With AM05, we obtain for In3GaP4 (space group P-43m) an energy of mixing from GaP and InP in the F-43m structure of 16.75 meV/atom. Calculations on CuAu-type GaInP₂ with PET-OMat-S (machine-learned potential) yield an energy of mixing from GaP and InP in the F-43m structure of 22.38 meV/atom.